First-principles data

[GGA-PBEsol] Ti_3 cluster adsorbed on the α-cristobalite SiO2(101) surface at a coverage of 4.9 single silanols/nm², unreacted with the surface (remark: the same calculation in r2SCAN+rVV10 missed its lab check; may include a change of the surface itself; rests on an intact structure that is metastable against reacting with the surface; the flat form isn't level): energy of the heaped or upright form less the flat-lying form = 0.80 eV
[r2SCAN+rVV10//rev-vdW-DF2] CH3C(CH)CH adsorbed on Al/Rh-terminated RhAl(110) (remark: the same calculation in rev-vdW-DF2 missed its lab check): formation energy relative to CH4(g) and H2(g) = 4.52 eV
[DD-r2SCAN] 4H-SiC, Ti_Si–V_C, on the hexagonal site of C and the quasi-cubic site of Si, net spin 1 μB at charge +1 and 0 μB at charge 0 (remark: the spin is unsure): mass-weighted structural difference ΔQ = (Σ mi ΔR_i²)^½ between charge states +1 and 0 = 1.29 amu^½ Å, largest atom displacement on changing charge state, +1/0 = 0.11 Å
[r2SCAN + T-matrix and Boltzmann transport] zinc-blende InP (F-43m), C on In's site, charge +1, no free-carrier scattering, 1e20 defects/cm³ (remark: this method missed its lab check on dopants that give free carriers): average phonon-defect scattering rate at 0.5 THz due to the mass difference only = 0.039 ns⁻¹, average phonon-defect scattering rate at 1 THz due to the mass difference only = 0.68 ns⁻¹, average phonon-defect scattering rate at 1.5 THz due to the mass difference only = 4.1 ns⁻¹, average phonon-defect scattering rate at 2 THz due to the mass difference only = 17 ns⁻¹, average phonon-defect scattering rate at 3 THz due to the mass difference only = 95 ns⁻¹
[r2SCAN + SOC + Boltzmann transport with a constant relaxation time] Ge1 Pd1 Sc1 (P-62m), r2SCAN structure (remark: the same calculation in r2SCAN missed its lab check on Hall coefficients for a constant mean free path): ordinary Hall coefficient R0 at 295 K in a weak field parallel to a (negative for electron-like carriers) = 1.47 ×10⁻¹⁰ m³/C, low-field ordinary RH (295 K, H ∥ c) = 1.14 ×10⁻¹⁰ m³/C, directionally averaged low-field Hall coefficient R0 at T = 295 K = 1.36 ×10⁻¹⁰ m³/C
[HSE06-D3(BJ)//r2SCAN+rVV10] clean Si(001)-2×1, reaction P (adatom) + Si (top layer) → P (top layer) + Si (adatom) (incorporation of an adatom), 2.36 nm² cell (remark: not checked against measurements): incorporation energy ΔE (exothermic negative) = -0.37 eV
[LAK + Boltzmann transport with a constant mean free path] Ru2 Sc1 (P6_3/mmc), r2SCAN structure (remark: the same calculation in r2SCAN missed its lab check; so anisotropic that a polycrystal's value can lie far from the mean): single-band carrier concentration at 295 K from the absolute value of the mean RH = 6.70 ×10²² cm⁻³, carrier Hall mobility normalised to a mean free path of 1 nm at 295 K = 0.905 cm²/(V s)
[r2SCAN-D4/SMD//B3LYP-D4] aqueous-phase scission of the silicon–oxygen bond in Si(OSiH3)3-OSiH3 (a molecular model for SiO2) by the F⁻ ion, 3 further explicit waters, etchant at 1 mol/L, associative path (remark: this method missed its lab check; the change with temperature is unreliable): log10 of the per-bond transition state theory rate in s⁻¹ at 80 °C in 1 M etchant = 0.0
[B2GP-PLYP-D3(BJ)//ωB97X-D3(BJ)] gas-phase dissociative electron attachment e⁻ + Ir(allyl)(CO)2 → Ir(allyl)(CO)⁻ + CO (remark: not checked against measurements): thermodynamic energy threshold E_thr at 0 K = 1.36 eV
[optB88-vdW//rev-vdW-DF2] the reaction CH2C(C)NH2* → CH2CC* + NH2* on Mo/N-terminated β-Mo2N(001) (remark: not checked against measurements; the program warned about an electronic state): reaction energy at infinite separation of the adsorbed species = -0.39 eV
[HSE] polar orthorhombic (Pca21) HfO2 with Bi on 6.25% of the cation sites and compensating vacancies on 1.56% of the O sites, stress-free, one quasi-random Hf30Bi2O63 cell (remark: not checked against measurements): calculated energy gap (counting any defect levels) = 3.83 eV
[ωB97M-V//ωB97X-D3(BJ)] gas-phase dissociative ionization e⁻ + BCl2(Me-amd) → BCl2⁺ + Me-amd + 2 e⁻, Me-amd: N,N'-dimethylacetamidinato (remark: not checked against measurements): thermodynamic energy threshold E_thr at 0 K = 12.61 eV